Computed values

| crystal | symmetry | method | volume per atom [Å³ per atom] |
|---|---|---|---|
| TaTi3C2Ge2 | Pmm2 | DFT (PBEsol) | 14 |